{"compound": "ZnGaAlTe4", "space_group": "I-4", "method": "r2SCAN shifted to the HSE06 gap with spin–orbit coupling", "refractive index in the long-wavelength limit": 2.85, "high-frequency dielectric constant": 8.13, "n(589 nm)": 3.26, "zero-frequency electronic birefringence Δn(0)": 0.016, "birefringence (λ = 589 nm)": 0.083, "photon energy hν at the 1 per micron onset of direct absorption [eV]": 1.89}
{"compound": "Ti5Fe4Pt", "space_group": "P4/mmm", "method": "DFT (r2SCAN)", "real part of the dielectric function at 633 nm": 0.76, "imaginary dielectric function ε_2(633 nm)": 17}
{"compound": "CsKCa2Sb2", "space_group": "P4mm, #99", "method": "r2SCAN+rVV10", "formation energy [eV per atom]": -0.99}
{"compound": "FrAg2Br3", "space_group": "Cmcm, #63", "method": "r2SCAN+rVV10", "average net Bader charge per Fr atom [e]": 0.87, "average net Bader charge per Ag atom [e]": 0.42, "average net Bader charge per Br atom [e]": -0.57}
{"compound": "SmAuAs2", "space_group": "Pnma, #62", "method": "DFT (r2SCAN)", "volume-normalized absorption cross section of a small nanosphere in water (400–700 nm) [μm²/μm³]": 11, "volume-normalized absorption cross section of a small nanosphere in water (700–1350 nm) [μm²/μm³]": 3.4}
{"compound": "VAgSb", "space_group": "P4/nmm, #129", "method": "DFT (r2SCAN)", "mean Bader atomic volume of vanadium [Å^3]": 12.6, "mean Bader atomic volume of silver [Å^3]": 22.2, "mean Bader atomic volume of antimony [Å^3]": 26.9}
{"compound": "RhSnRuO6", "space_group": "P42nm", "method": "DFT (r2SCAN)", "K/G": 2.38, "P-wave velocity V_P [km s⁻¹]": 7.33, "S-wave velocity V_S [km s⁻¹]": 3.80, "v_m [km s⁻¹]": 4.26, "Debye temperature [K]": 569, "glass limit of κ_lat [W/(m·K)]": 1.7}
{"compound": "rutile tantalum(IV) oxide", "method": "DFT (r2SCAN)", "resistivity–mean free path product along the worst axis [×10⁻¹⁶ Ω m²]": 22.7}
{"compound": "Mg2RhIr2Zn5", "space_group": "P4/mbm, #127", "method": "DFT (r2SCAN)", "plasma frequency [eV]": 3.77, "square root of the mean-square Fermi velocity [×10⁵ m/s]": 4.91, "resistivity–mean free path product (ρλ) [×10⁻¹⁶ Ω m²]": 18.7, "ω_p,min [eV]": 2.79, "ħω_p (max) [eV]": 5.20, "product of resistivity and electron mean free path along the most favourable axis [×10⁻¹⁶ Ω m²]": 11.1}
{"compound": "Ga2GeBi", "space_group": "I-42d, #122", "method": "r2SCAN+rVV10", "real part of the dielectric function at 633 nm": 2.8, "imaginary dielectric function ε_2(633 nm)": 9.1}
{"compound": "Cs3MoReO8", "space_group": "R3m, #160", "method": "DFT (r2SCAN)", "5p orbital population per Cs atom (occupied states)": 5.9, "mean energy of the filled cesium 5p states measured from the valence band edge [eV]": -5.96, "4d orbital population per Mo atom (occupied states)": 3.5, "mean energy of the filled molybdenum 4d states measured from the valence band edge [eV]": -2.75, "5d orbital population per Re atom (occupied states)": 3.9, "mean energy of the filled rhenium 5d states measured from the valence band edge [eV]": -5.10}
{"compound": "Ni3InSnS2", "space_group": "R-3m, #166", "method": "DFT (r2SCAN)", "remark": "metallic, and in good metals electrons carry most of the heat", "K/G": 2.03, "P-wave velocity V_P [km s⁻¹]": 4.53, "S-wave velocity V_S [km s⁻¹]": 2.47, "v_m [km s⁻¹]": 2.75, "Debye temperature [K]": 325, "glass limit of κ_lat [W/(m·K)]": 0.83}
{"compound": "Au5Ga", "space_group": "Cmmm, #65", "method": "DFT (r2SCAN)", "ε_2 at 3 eV excluding the intraband (Drude) term": 9.0, "ε_2 at 5 eV excluding the intraband (Drude) term": 5.2}
{"compound": "AgZnGa2", "space_group": "P4/mmm", "method": "DFT (r2SCAN)", "silver 4d density of states at the Fermi energy per eV per silver atom": 0.070, "zinc 3d density of states at the Fermi energy per eV per zinc atom": 0.010, "gallium 4s density of states at the Fermi energy per eV per gallium atom": 0.11, "gallium 4p density of states at the Fermi energy per eV per gallium atom": 0.30}
{"compound": "LaNi3As2", "space_group": "C2/m, #12", "method": "DFT (r2SCAN)", "4s orbital population per As atom (occupied states)": 1.5, "centre of gravity of the occupied As 4s states with respect to the Fermi energy [eV]": -12.05, "4p orbital population per As atom (occupied states)": 3.7, "centre of gravity of the occupied As 4p states with respect to the Fermi energy [eV]": -4.37}
{"compound": "BaAu2Ga", "space_group": "Pmmn, #59", "method": "DFT (r2SCAN)", "ε_2 at 0.5 eV excluding the intraband (Drude) term": 52, "ε_2 at 0.75 eV excluding the intraband (Drude) term": 45, "ε_2 at 1 eV excluding the intraband (Drude) term": 25, "ε_2 at 1.25 eV excluding the intraband (Drude) term": 20, "ε_2 at 1.5 eV excluding the intraband (Drude) term": 17, "ε_2 at 2 eV excluding the intraband (Drude) term": 11}